r²SCAN gives intermetallic Hf4RuRh3 (No. 38) (remark: doubtful) a lattice parameter c of 19.54 Å.
r²SCAN predicts that intermetallic WPd2Cd (No. 166) (remark: doubtful) has a lattice parameter c of 27.45 Å.
GGA-PBEsol gives Ge1 Hg1 S1 (No. 59) (remark: doubtful) a lattice parameter c of 7.259 Å.